DFT results

Crystal & Symmetry & Case & Method & Remark & Result \\
\hline
SrRuNiSi2 & I-4m2, #119 & Cu at the Ni position, 1 in 5 & PBEsol & - & ΔE_sub 0.94 eV \\
Sr2Cu3Al6 & P-62m & (10-10) surface, 6.7 Å film & r2SCAN+D3(BJ)-ATM & doubtful & electronic density of states near the Fermi level (within about 0.2 eV) 0.345 states/eV per atom \\
In4Al2N3P3 & Cm, #8 & neutral In vacancy (next to 1 N and 3 P), 36-atom cell, from the pure elements & PBEsol & - & formation energy 1.90 eV \\
Ag7Cu2 & P-3m1 & (10-10) surface, 9.8 Å film & HSE06 & - & electronic density of states near the Fermi level (within about 0.2 eV) 0.243 states/eV per atom \\
Ca2MgRh4As3 & P-4m2 & Si substituting for As (4-fold site), 1 in 12 & r2SCAN & - & electronic density of states near the Fermi level (within about 0.4 eV) 0.427 states/eV per atom \\
Sr3BiS4 & I4/mmm & (100) surface, 6.0 Å film & r2SCAN & - & E_surf 0.45 J m⁻² \\
Cu2Ag2TiTe4 & C2 & - & GAM & - & median of the energy distribution of optical transitions 2.784 eV; enthalpy of mixing ΔH_mix from the I-42m end members Cu4TiTe4 and Ag4TiTe4 2.783 meV/atom \\
Zr6Al2P & P-62m & - & N12 & - & cell volume per atom 19.9 Å³/atom \\
MgAg2Cu & Fm-3m, #225 & - & r2SCAN & - & cell volume per atom 15.9 Å³/atom \\
TiSTe & R-3m, #166 & 2D sheet, 2 layers & r2SCAN+D3(BJ) & - & calculated band gap E_g 0.00 eV \\
Ti2VO4 & Fdd2, #43 & - & r2SCAN & doubtful & electronic density of states near the Fermi level (within about 0.4 eV) 0.382 states/eV per atom; spin polarization P close to the Fermi level -71.84 %; Voigt–Reuss–Hill shear modulus 78.08 GPa; E_VRH 207.5 GPa; maximum spin magnetic moment on a single atom 1.857 μB; ν (Hill average) 0.329 \\
Hf4TaN4 & I4/m & - & MACE-MPA-0 (machine-learned potential) & - & cell volume per atom 12.6 Å³/atom \\